Simulation summary

- hexagonal GaN, Mg-for-Ga substitution complexed with a Mn-for-Ga substitution, charge -1, spin 2, about Cs symmetry, nucleus: Mn with 4 N at 1.89 to 2.02 Å, part of the defect and with the most spin: DD-PBE0 on HSE06 geometries (remark: transition-metal guests' couplings missed their lab check; the orbital term is left out, and may be large) ⁵⁵Mn Fermi contact parameter -98.1 MHz, ⁵⁵Mn dipolar HFC constant (A∥ − A$_{iso}$)/2 -21.6 MHz